Simulation summary

monoclinic ordered GeS<sub>0.25</sub>Se<sub>0.75</sub> in Cc was studied in LDA (remark: doubtful: it includes the strain energy of another functional's geometry), where its total energy with respect to the Pm-ordered phase equals -0.111 meV/atom.

Within PET-OMAD-S+D3(BJ) (machine-learned potential), orthorhombic InAlAsSb in Ima2 (Cm ordered phase) is found to have a total energy with respect to the Pm-ordered phase of -2.356 meV/atom.

Within LDA, AlGaAs2 in Pmn21 is found to have a total energy with respect to the Pm-ordered phase of -0.002 meV/atom.

orthorhombic Zr<sub>2</sub>CN in Pmmn was studied in PET-MAD-S 1.6 (machine-learned potential), where its total energy with respect to the Pm-ordered phase equals 6.346 meV/atom.

Within PBE+D3(BJ), Bi3SbTe6 in C2/m is found to have a total energy with respect to the Pm-ordered phase of -0.476 meV/atom.

orthorhombic ordered W<sub>0.375</sub>Mo<sub>0.625</sub>N in Pmm2 (Pmm2 atomic arrangement with 31% mixed pairs) was studied in PET-OMat-S (machine-learned potential), where its total energy with respect to the Pm-ordered phase equals -45.81 meV/atom.

Within PW91, Ga4Sb3Bi in P1 (Cm order with 42% unlike pairs) (remark: doubtful: it includes the strain energy of another functional's geometry) is found to have a total energy with respect to the Pm-ordered phase of 0.634 meV/atom.

Within PET-MAD-S 1.6 (machine-learned potential), monoclinic ordered Hf<sub>0.25</sub>Ti<sub>0.75</sub>Si in P2<sub>1</sub>/m (P21/m atomic arrangement with 40% mixed pairs) is found to have a total energy with respect to the Pm-ordered phase of 3.352 meV/atom.

Within PBE, triclinic In<sub>2</sub>Al<sub>2</sub>As<sub>2</sub>SbP in P1 (P1 atomic arrangement with 67% mixed pairs) is found to have a total energy with respect to the Pm-ordered phase of -7.157 meV/atom.

Cd2SSe in Pmc21 (Pmc21 order with 67% unlike pairs) was studied in PBEsol (remark: doubtful: it includes the strain energy of another functional's geometry), where its total energy with respect to the Pm-ordered phase equals -0.940 meV/atom.

Within LDA, triclinic ScAlB<sub>2</sub>N<sub>4</sub> in P1 (P1 atomic arrangement with 56% mixed pairs) (remark: doubtful: it includes the strain energy of another functional's geometry) is found to have a total energy with respect to the Pm-ordered phase of -201.5 meV/atom.

triclinic ordered Ga<sub>0.25</sub>Al<sub>0.75</sub>N in P1 (Cm atomic arrangement with 42% mixed pairs) was studied in PET-MAD-S 1.6 (machine-learned potential), where its total energy with respect to the Pm-ordered phase equals 0.178 meV/atom.

Within PBE, orthorhombic In<sub>2</sub>GaAlSb<sub>4</sub> in Pmm2 is found to have a total energy with respect to the Pm-ordered phase of 3.535 meV/atom.

monoclinic TaNbC in P2/m was studied in PBEsol (remark: doubtful: it includes the strain energy of another functional's geometry), where its total energy with respect to the Pm-ordered phase equals 1.123 meV/atom.

Within LDA, monoclinic ordered PbS<sub>0.375</sub>Se<sub>0.625</sub> in P2/m (remark: doubtful: it includes the strain energy of another functional's geometry) is found to have a total energy with respect to the Pm-ordered phase of -2.636 meV/atom.

Within PBE, monoclinic ordered Mg<sub>0.5</sub>Zn<sub>0.5</sub>O in Cm (Cm ordered phase) is found to have a total energy with respect to the Pm-ordered phase of -2.957 meV/atom.

Ga3AlSb4 in P1 (Cm order with 42% unlike pairs) was studied in AM05 (remark: doubtful: it includes the strain energy of another functional's geometry), where its total energy with respect to the Pm-ordered phase equals -0.107 meV/atom.

Within optB86b-vdW, Hf2CN in P2/m (remark: doubtful: it includes the strain energy of another functional's geometry) is found to have a total energy with respect to the Pm-ordered phase of -6.176 meV/atom.

orthorhombic ordered Ga<sub>0.5</sub>Al<sub>0.5</sub>N in Pmn2<sub>1</sub> was studied in PBE (remark: doubtful: it includes the strain energy of another functional's geometry), where its total energy with respect to the Pm-ordered phase equals 3.664 meV/atom.

monoclinic ordered PbSe<sub>0.5</sub>Te<sub>0.5</sub> in P2/m (P2/m ordered phase) was studied in r2SCAN, where its total energy with respect to the Pm-ordered phase equals 2.079 meV/atom.

Within PET-OMat-S (machine-learned potential), orthorhombic ordered InAs<sub>0.625</sub>Sb<sub>0.375</sub> in Pmm2 (Pmm2 atomic arrangement with 38% mixed pairs) is found to have a total energy with respect to the Pm-ordered phase of -2.884 meV/atom.

Within PET-OMat-S (machine-learned potential), monoclinic ordered Sn<sub>0.25</sub>Ge<sub>0.75</sub>Se in Cc (remark: doubtful: it includes the strain energy of another functional's geometry) is found to have a total energy with respect to the Pm-ordered phase of -2.438 meV/atom.

Sn4SSe3 in Cc was studied in optB88-vdW (remark: doubtful: it includes the strain energy of another functional's geometry), where its total energy with respect to the Pm-ordered phase equals -0.661 meV/atom.

monoclinic HfTaC<sub>2</sub> in P2/m (P4/mmm ordered phase) was studied in PET-MAD-S 1.6 (machine-learned potential), where its total energy with respect to the Pm-ordered phase equals 17.14 meV/atom.

rhombohedral Bi<sub>2</sub>Sb<sub>2</sub>Se<sub>3</sub>STe<sub>2</sub> in R3m was studied in r²SCAN+rVV10 (remark: doubtful: it includes the strain energy of another functional's geometry), where its total energy with respect to the Pm-ordered phase equals -2.042 meV/atom.

Within r2SCAN, orthorhombic CaPbZrTiO<sub>6</sub> in Amm2 (remark: doubtful: it includes the strain energy of another functional's geometry) is found to have a total energy with respect to the Pm-ordered phase of 0.057 meV/atom.

Within PET-OMat-S (machine-learned potential), triclinic ordered Mg<sub>0.25</sub>Cd<sub>0.75</sub>Te in P1 (Cm atomic arrangement with 42% mixed pairs) is found to have a total energy with respect to the Pm-ordered phase of 0.003 meV/atom.

triclinic ScInGaAlN<sub>4</sub> in P1 (P1 atomic arrangement with 67% mixed pairs) was studied in PET-OMAD-S (machine-learned potential), where its total energy with respect to the Pm-ordered phase equals -3.627 meV/atom.

monoclinic ordered MgS<sub>0.25</sub>Se<sub>0.75</sub> in Cm (Cm atomic arrangement with 46% mixed pairs) was studied in MACE-MPA-0 (machine-learned potential), where its total energy with respect to the Pm-ordered phase equals -0.137 meV/atom.

Within PBE, monoclinic MoSeTe in C2/m (remark: doubtful: it includes the strain energy of another functional's geometry) is found to have a total energy with respect to the Pm-ordered phase of 7.957 meV/atom.

Within LDA, monoclinic HfMoO<sub>5</sub> in C2/m (Cm atomic arrangement with 86% mixed pairs) (remark: doubtful: it includes the strain energy of another functional's geometry) is found to have a total energy with respect to the Pm-ordered phase of -68.81 meV/atom.

Within PBE0+D3(BJ)-ATM, rhombohedral ordered Sn<sub>0.25</sub>Ge<sub>0.75</sub>C in R-3m (remark: doubtful: it includes the strain energy of another functional's geometry) is found to have a total energy with respect to the Pm-ordered phase of 25.08 meV/atom.